DFT results

We ran r2SCAN+rVV10 on P-4m2 InGaP2(112) [zincblende (110)] on Cmc21 Ca3Ti2O7(100), fit 2 and found that its work of interfacial separation is 0.577 J/m2, its shortest interfacial contact distance is 1.90 Å and its interfacial dipole energy is 2.16 eV.

When a hexagonal Nb2GaC(0001)/rhombohedral Sr3P2O8(0001) stack is calculated with r2SCAN+rVV10 (remark: this method failed a lab check: work of separation), the work of interfacial separation is 0.452 J/m2.

When a cubic ZnSe(110)/orthorhombic CaTiO3(001) stack is calculated with r2SCAN+rVV10, the work of interfacial separation is 0.992 J/m2, the shortest interfacial contact distance is 2.01 Å and the interfacial dipole energy is 1.51 eV.

We ran r2SCAN+rVV10 on Fm-3m GeTe(110) on Pca21 ZrO2(110) and found that its work of interfacial separation is 0.780 J/m2, its shortest interfacial contact distance is 1.88 Å and its interfacial dipole energy is 1.18 eV.

When a fcc Ni(100)/tetragonal Fe2B(001) stack, lattice match 2 is calculated with r2SCAN+rVV10, the work of interfacial separation is 5.62 J/m2, the shortest interfacial contact distance is 2.05 Å and the work function difference (film minus the substrate) is -0.499 eV.

When I41/amd Sn(100) on P63/mmc Sr(0001) is calculated with r2SCAN+rVV10, the work of interfacial separation is 1.56 J/m2, the shortest interfacial contact distance is 3.19 Å and the work function difference (film minus the substrate) is 1.36 eV.

We ran r2SCAN+rVV10 on Pm-3m LaCd(110) on I4/mcm Fe2B(211) and found that its work of interfacial separation is 2.92 J/m2, its shortest interfacial contact distance is 2.55 Å and its work function difference (film minus the substrate) is -1.54 eV.

When a tetragonal Ta3B2(100)/cubic TiN(100) stack is calculated with r2SCAN+rVV10, the work of interfacial separation is 2.75 J/m2, the shortest interfacial contact distance is 2.17 Å and the work function difference (film minus the substrate) is 0.909 eV.